CdIn4Sb4S in R3m, (11-20) surface, 9.1 Å film by HSEsol → ionization energy 5.13 eV
cesium iodide (CsI4) in No. 14, (001) slab, film thickness 10.2 Å by hybrid DFT (HSE06) → ionization energy 6.18 eV
La4SnSbSe2 in No. 10, neutral lanthanum vacancy (V_{La}) (next to 1 Sb, 3 Se and 2 Sn), 32 atoms per supercell by DFT-PBEsol → density of states within about 0.4 eV of the Fermi level 0.454 states/eV per atom
La8PdSn2 in C2/m, (001) surface, 12.9 Å film by DFT-PBEsol → mean distance to the nearest neighbour 3.086 Å, distance between the film's outermost nuclei 11.85 Å, shortest distance between two atoms 2.792 Å
niobium vanadium gallium carbide (Nb3VGa2C2) in No. 156, (11-20) slab, film thickness 4.6 Å by r2SCAN+D3(BJ) → work function 3.76 eV
ordered InP0.6As0.4 in No. 12, selenium incorporated on the phosphorus sublattice (Se_{P}) (site 2 of 2), 1 of 9 replaced by hybrid DFT (HSE06) → substitution energy -1.42 eV
lead oxide (PbO2) in No. 62, manganese incorporated on the lead sublattice (Mn_{Pb}), 1 of 8 replaced by DFT (r2SCAN) → density of states within about 0.4 eV of the Fermi level 0.119 states/eV per atom, spin polarisation near the Fermi level 66.70 %, net spin moment of the cell 2.973 μB, largest spin moment on one atom 2.535 μB
iridium platinum silicide (IrPtSi) in No. 216, (110) slab, film thickness 8.0 Å by DFT (r2SCAN) → density of states within about 0.2 eV of the Fermi level 0.483 states/eV per atom
Pt5Cu7 in C2/m by PET-OMat-S (machine-learned potential) (remark: without LO-TO splitting) → highest zone-center phonon 220 cm⁻¹
strontium calcium oxide (SrCa2O3) in No. 164, (10-10) slab, film thickness 12.0 Å by TPSS → ionization energy 2.73 eV
ordered Ga0.75Al0.25N in No. 42, neutral nitrogen vacancy (V_{N}) (site 1 of 4), 32 atoms per supercell by DFT (LDA) (remark: doubtful: the moment doesn't fit the electron count, so bands are partly filled on this k-mesh) → calculated widest gap near the Fermi level 2.119 eV, calculated gap between filled and empty levels 0.000 eV; vs measured: Ga0.75Al0.25N (alloy): optical gap = 4.2 eV (film, nanostructure, 10 K, approximate absorption edge, waveguide layer in GaN quantum dot heterostructure, photoluminescence excitation)
SrMg6Zn4 intermetallic in No. 187, neutral zinc vacancy (V_{Zn}) (8-fold site), 33 atoms per supercell, pure elements as reference by DFT-PBEsol → formation energy 1.00 eV
Mg2Sc2Pt3 in R-3m by DFT (LDA) (remark: doubtful: it includes the strain energy of another functional's geometry) → formation energy -1.01 eV per atom
Zr2PdNi3Al2 intermetallic in No. 156, gallium incorporated on the aluminum sublattice (Ga_{Al}) (next to 3 Ni and 3 Pd), 1 of 8 replaced by r2SCAN+SOC (remark: doubtful: it includes the strain energy of another functional's geometry) → substitution energy 0.19 eV
barium platinum oxide (Ba4PtO6) in No. 167, indium incorporated on the platinum sublattice (In_{Pt}), 1 of 4 replaced by r2SCAN+rVV10 → calculated widest gap near the Fermi level 2.350 eV, calculated gap between filled and empty levels 0.000 eV
WMo2Ru3 intermetallic in No. 187 by DFT (r2SCAN) → formation energy 0.11 eV per atom